[DFT (r2SCAN)] tetragonal AgNaO (P-42m, #111), 2/2 SL: E_f = -0.72 eV/atom